Calculated properties

We ran r²SCAN on AlPd4V [P4/mmm] and found that its nearest neighbours (Pd–Al) is 2.57 Å and its nearest neighbours (V–Pd) is 2.68 Å.
When Au2BiSr2 [P4/mbm] is calculated with r²SCAN+rVV10, the nearest neighbours (Au–Au) is 2.77 Å, the nearest neighbours (Sr–Au) is 3.13 Å and the nearest neighbours (Au–Bi) is 3.33 Å.
When Am6O12Zr [R-3] is calculated with r²SCAN, the nearest neighbours (Zr–O) is 2.12 Å and the nearest neighbours (Am–O) is 2.24 Å.
When Cs3La2PaS6 [C2/m] is calculated with r²SCAN+rVV10, the nearest neighbours (Pa–S) is 2.78 Å, the nearest neighbours (La–S) is 2.92 Å and the nearest neighbours (Cs–S) is 3.46 Å.
When Ba2MgSn6 [P-3m1] is calculated with r²SCAN, the nearest neighbours (Sn–Sn) is 3.01 Å, the nearest neighbours (Mg–Sn) is 3.08 Å and the nearest neighbours (Ba–Sn) is 3.67 Å.
We ran r²SCAN+U+rVV10 on rhombohedral chromic chloride and found that its nearest neighbours (Cr–Cl) is 2.35 Å.
When C3Ga3Hf2Mn4 [C2/c] is calculated with r²SCAN, the nearest neighbours (Mn–C) is 2.00 Å, the nearest neighbours (Hf–C) is 2.24 Å and the nearest neighbours (Ga–Ga) is 2.61 Å.
When Hf5In2 [C2/m] is calculated with r²SCAN, the nearest neighbours (Hf–In) is 3.07 Å and the nearest neighbours (Hf–Hf) is 3.08 Å.
We ran r²SCAN+rVV10 on ClCsFI [R3m] and found that its nearest neighbours (I–F) is 2.10 Å, its nearest neighbours (I–Cl) is 2.53 Å and its nearest neighbours (Cs–F) is 3.09 Å.
When LaBi3Fe4O12 [Pm] is calculated with r²SCAN+U, the nearest neighbours (Fe–O) is 2.01 Å, the nearest neighbours (Bi–O) is 2.28 Å and the nearest neighbours (La–O) is 2.40 Å.
We ran r²SCAN on AgGeSr [P-6m2] and found that its nearest neighbours (Ag–Ge) is 2.68 Å and its nearest neighbours (Sr–Ge) is 3.34 Å.
When Bi3CaLa2 [Immm] is calculated with r²SCAN+rVV10, the nearest neighbours (Ca–Bi) is 3.29 Å and the nearest neighbours (La–Bi) is 3.29 Å.